DFT results

[PBEsol] hexagonal ScV2B6 (space group P6/mmm, No. 191): volume = 8.3 Å³ per atom
[r²SCAN] trigonal AcScSO6 (space group P312, No. 149): static permittivity = 17.7